Calculated properties

- Cu deposited on +2%-strained Cu(100) at 410 K and 0.02 ML/s: PBE hop and exchange barriers with kinetic Monte Carlo atoms embedded in the seed layer by exchange 0.0 %
- Au overlayer formed on −2%-strained Pd(100) at T = 370 K and F = 3 ML s⁻¹: PBE hop and exchange barriers with kinetic Monte Carlo atoms embedded in the seed layer by exchange 0.0 %